Hg2CdSeS2 [Imm2], (010) surface by r²SCAN+rVV10 (remark: about 0.3 eV less on a face of like energy) => ionization energy (IE) calculated with a semilocal XC functional 5.90 eV, χ (semilocal DFT) 5.75 eV
monoclinic Ba₂Ho(BO₃)₂Cl [P2₁/m, no. 11], atoms: as cut, against: CdTe by G0W0@r²SCAN (remark: 4f levels left out) => calculated Eg (G0W0) 6.85 eV
monoclinic Gd₇BiNb₈O₃₂ [C2, no. 5], U: 5, valence: 3 by r²SCAN+U, with Gd³⁺ and U = 5 eV => position of the highest occupied 4f level (r2SCAN+U) -5.2 eV, position of the lowest unoccupied 4f level (r2SCAN+U) 6.8 eV
hexagonal Rb₆HgS₄ [P6₃mc, no. 186] by r²SCAN+rVV10 => formation energy -1.2 eV atom⁻¹
orthorhombic HgS₂ [Pbca, no. 61] by HSE06 => calculated direct band gap 2.01 eV, calculated band gap with SOC 1.72 eV, mass density 5.68 g/cc, ΔE vs. competing phases 103 meV/atom
monoclinic CaVSi₂O₆ [C2/c, no. 15] by r²SCANh => calculated Eg 3.1 eV
RaSr3Ti4O12 [I4mm] by r²SCAN+rVV10 => formation energy -3.5 eV atom⁻¹
tetragonal Mg₂Cd₃TeS₄ [I-4m2, no. 119] by r²SCAN => modulus of rigidity 17 GPa, elastic modulus 46 GPa
Ba3Zr2O7 [I4/mmm], interstitial Li by SCAN => relaxation volume of one Li interstitial 8.4 Å³, change in the cell's net magnetic moment due to a single lithium interstitial 0.00 μB
UTaC2 [R-3m] by r²SCAN+rVV10 => calculated Eg 0.0 eV
Mg5Al7O16 [P2/m] by r²SCAN+rVV10 => Wulff shape elongation 1.01, Wulff shape flatness 1.03, ⟨γ⟩_Wulff 1.586 J/m2, nanoparticle formation energy (size 5 nm) -3.032 eV atom⁻¹, ECS sphericity 0.89
rhombohedral cesium iodate (CsIO₃) [R3m, no. 160], hydrogen at an interstitial site (Hᵢ) by the study of a defect in DD-RSH-CAM (with r²SCAN's lattice and size correction) => defect acceptor ionization energy EA − EV from DD-RSH-CAM 3.76 eV, depth of the deepest CTL from the closest band edge (DD-RSH-CAM functional) 2.55 eV, depth of the hydrogen interstitial donor level below the conduction band edge, from DD-RSH-CAM 2.55 eV, formation energy of interstitial H⁺ with the Fermi level at the valence band maximum (DD-RSH-CAM, H₂ gas reference) -2.68 eV